Crystal, Space group, System, Theory, IP [eV], measured
tin dioxide, P3₁21, "(0001) surface plane, 10.4 Å thin film", HSE06@PBE, 8.72, SnO2 (P42/mnm): ionisation energy 8.6 eV